DFT results

We ran PBE on NbHf3N4 (No. 12) (C2/m order with 46% unlike pairs) and found that its ΔHf is -1.59 eV/atom.
We ran PBE on TiSnBa2O6 (No. 25) and found that its volume per atom is 14.1 Å³ per atom.
When AsNi2SbO6 (No. 160) (on the lattice of AsMn2SbO6) is calculated with PBE, the average distance from each atom to its closest neighbor is 1.873 Å and the mean distance between the nickel site and the 6 closest atoms is 2.106 Å.
We ran PBE+U on WNiBiO6 (No. 12) and found that its unit-cell edge length a is 15.90 Å, its unit-cell parameter b is 3.774 Å, its unit-cell edge length c is 8.101 Å and its conventional-cell β is 105.7 °.
When an atomically thin sheet of Hf3Se5S (+1.6% biaxial strain in its plane) is calculated with HSE06@PBE, the EA is 4.51 eV.
When MoMn6O12 (No. 148) is calculated with r²SCAN, the calculated E_CBM − E_VBM over the mesh k-points only (may exceed the true Eg, taken as 0 if below 0.1 eV) is 0.00 eV.
When Mo4S5Se3 (No. 156) is calculated with PBE+D3(BJ), the electron effective mass m* is 0.77 m_e.
When Cd3ZnSe4 (Pm) is calculated with Stillinger-Weber (force field), the lowest ω_opt(Γ) (< 0 if imaginary) is 72.77 cm⁻¹.
We ran GW (G₀W₀@PBE) on Ga2InN3 (No. 119) (+2% biaxial strain in the (001) plane) and found that its calculated electronic band gap is 1.35 eV.
When TlCr3B4 (No. 47) is calculated with PBE, the net spin moment is 0.15 μB/atom.
When Hg3S2Se (R3) is calculated with PBEsol, the volume per atom is 26.7 Å³ per atom.
When KYTi2O6 (Amm2) is calculated with PBE (remark: doubtful: it includes the strain energy of another functional's geometry), the ΔHf is -2.97 eV/atom.
We ran SevenNet-l3i5 (machine-learned potential) on Ga3AlO6 (No. 6) and found that its volume per atom is 10.3 Å³ per atom.
When Ga6N5P (No. 8) is calculated with PBEsol, the unit-cell edge length a is 12.19 Å, the unit-cell parameter b is 3.290 Å, the unit-cell edge length c is 7.844 Å, the calculated density is 5.697 g/cc, the average distance from each atom to its closest neighbor is 1.982 Å and the conventional-cell β is 105.7 °.
When V4SrCs2O12 (No. 123) (+3% uniaxial strain along [001]) is calculated with PBEsol, the electron effective mass m* is 2.24 m_e.
When NiAs-type titanium(II) selenide (No. 194) is calculated with PBE, the electronic DOS in a window of about ±0.2 eV centered on the Fermi energy is 0.647 states/eV per atom and the average vF is 2.546 10⁵ m/s.
When rock-salt TiN (Fm-3m) (-2% biaxial strain in the (001) plane) is calculated with LDA, the electronic DOS in a window of about ±0.2 eV centered on the Fermi energy is 0.378 states/eV per atom, the average vF is 7.612 10⁵ m/s, the E(ε) − E(0) is 20.30 meV/atom and the average in-plane normal stress (+ tensile, − compressive) is -18.03 GPa.
When ReMgSrBaO6 (No. 216) is calculated with PET-OMat-S (machine-learned potential), the shear modulus (VRH average) is 68.48 GPa, the VRH Young's modulus is 174.3 GPa, the single-crystal elastic constant C11 is 203.4 GPa, the single-crystal elastic constant C12 is 90.12 GPa, the single-crystal elastic constant C44 is 77.75 GPa and the VRH Poisson's ratio is 0.273.
When CrFe4B2Si (I4/mcm) (at 5 GPa) is calculated with PBEsol, the volume per atom is 9.3 Å³ per atom.
When NbW2TaSe8 (P3m1) is calculated with PBE+D3(BJ), the electronic DOS in a window of about ±0.4 eV centered on the Fermi energy is 0.370 states/eV per atom.
When B2NP (P-6m2) is calculated with LDA (remark: doubtful: it includes the strain energy of another functional's geometry), the ΔHf is 0.07 eV/atom.
We ran PBEsol on YSc4InN6 (Amm2) (+2.4% biaxial strain in the (001) plane) and found that its calculated electronic band gap is 1.00 eV.
We ran PBEsol on an atomically thin sheet of SbTaC2 and found that its average distance from each atom to its closest neighbor is 2.086 Å, its height difference Δz between the highest and lowest atoms is 3.655 Å, its unit-cell edge length a is 3.378 Å and its mean distance between the tantalum site and the 4 closest atoms is 2.040 Å.
When 1T-tantalum(IV) selenide (No. 164) (-1% biaxial strain in the (0001) plane) is calculated with rev-vdW-DF2, the electronic DOS in a window of about ±0.2 eV centered on the Fermi energy is 0.495 states/eV per atom, the average vF is 5.611 10⁵ m/s, the E(ε) − E(0) is 2.183 meV/atom and the average in-plane normal stress (+ tensile, − compressive) is -1.581 GPa.